Calculated properties

compound & space group & functional & second-order elastic constant C$_{44}$ [GPa] & Poisson's ratio (Hill) & longitudinal sound speed in the polycrystalline material [km s⁻¹] & isotropic aggregate V$_{S}$ [km s⁻¹] & Debye temperature derived from elastic moduli [K] \\
\hline
Cd3 Mg1 Te6 Zn2 & P3m1, No. 156 & PET-OMAD-S+D3(BJ) (machine-learned potential) & 11.49 & 0.361 & 3.373 & 1.573 & 168.3 \\
As3 Mn1 Ni4 Y2 & P$\bar{4}$m2, No. 115 & MACE-MPA-0 (machine-learned potential) & 55.61 & 0.323 & 4.970 & 2.540 & 336.8 \\
Ga5 Si1 Te4 & I4/m, No. 87 & PET-OMat-S (machine-learned potential) & 21.67 & 0.231 & 2.878 & 1.702 & 186.4 \\
ordered ZnS$_{0.5}$Se$_{0.25}$Te$_{0.25}$ & I$\bar{4}$2m, No. 121 & Stillinger-Weber (force field) & 41.64 & 0.313 & 5.140 & 2.681 & 314.8 \\